Computed values

crystal; symmetry; case; functional; result
C₉H₆AuClN₃PS₃; P1̄; at 6 gigapascals; DFT-LDA; computed min. direct gap 2.629 eV
Al₂AuS₃I; Cm; -; DFT-LDA; ΔEf -0.9 eV/atom
double perovskite WZnBa₂O₆; -; -; DFT-LDA; computed band gap 2.9 eV
cubic Ag₃PO₄; -; biaxially strained by +0.75% in the (001) plane; PBE0; computed band gap 2.5 eV